Computed values

| compound | space group | system | method | d(Cu–Cu) (most elongated Cu–Cu bond, shear strain γ = 0%) [Å] | d(Cu–Cu) (most elongated Cu–Cu bond, shear strain γ = 1.4%) [Å] | d(Cu–Cu) (most elongated Cu–Cu bond, shear strain γ = 3.5%) [Å] | d(Cu–Cu) (most elongated Cu–Cu bond, shear strain γ = 7%) [Å] | d(Cu–Cu) (most elongated Cu–Cu bond, shear strain γ = 10.5%) [Å] | d(Cu–Cu) (most elongated Cu–Cu bond, shear strain γ = 12.2%) [Å] |
|---|---|---|---|---|---|---|---|---|---|
| Cu | Fm-3m, No. 225 | pure shear stress on the (111) plane in the [11-2] direction | DFT (r2SCAN) | 2.527 | 2.541 | 2.563 | 2.601 | 2.639 | 2.659 |